First-principles data

At the r2SCAN+rVV10 level, a Si atom (in H3OSi; bonded to 2 H and O, and to 2 O of the surface) of the adsorbed product of the step O-SiH2(NHtBu)* + H2O → O-SiH2(OH)* + tBuNH2 (earlier: SiH2(NHtBu)2 binds at O-H and loses NHtBu as tBuNH2) on HfO2(-111) (monoclinic, hydroxylated, 2.3 terminal OH nm⁻² + 2.3 bridging OH nm⁻²) (surface concentration Γ = 0.76 nm⁻²) (remark: the product may have lower forms) shows a min. Si-H bond distance of 1.50 Å, a longest Si–H bond of 1.63 Å, a Si-O bond distance of 1.76 Å, a min. Si-O bond length (to surface) of 1.64 Å, a d_max(Si–O) to the surface of 1.76 Å and a height relative to the topmost heavy atom of the surface before adsorption of 0.4 Å.